DFT results

LaTiSbO6 (space group P312, no. 149) was studied in r²SCAN, where its energy of formation equals -2.84 eV per atom.

Within r²SCAN, AlSi2C2N (space group P3m1, no. 156) is found to have a shear modulus of 172 GPa and a Young's modulus of 408 GPa.

As2S3 (arsenic(III) sulfide) (space group P63, no. 173) was studied in r²SCAN+rVV10, where its calculated band gap equals 1.67 eV. As measured, As2S3 (monoclinic, P21/c) has a band gap of 2.5 eV.

the (111) MgZr4N6 surface (space group C2/m, no. 12) was studied in PBEsol, where its surface energy equals 1.48 J/m².